Calculated properties

| formula | case | theory | Bader charge of the reacting Hf at the TS [e] | Bader charge of the reacting F at the TS [e] | Bader charge of the reacting H at the TS [e] |
|---|---|---|---|---|---|
| HfF4 (100) | ligand transfer F* + CH3COOH → CH3COO* + HF, which hands CH3COO to a top Hf atom (originally bonded to 6 F), surface unit cell of 1.52 nm² | r2SCAN+rVV10 | 2.92 | -0.73 | 0.73 |